First-principles data

r²SCAN run on Mn-on-Ni substitutional defect at a CsCl-type NiAl Σ5 (310)[001] symmetric tilt CSL boundary, with 1.29 solute atoms per square nanometre (remark: not checked against measurements) finished: segregation energy from the same sort of site in bulk NiAl (negative if bound) at the most stable site = -0.69 eV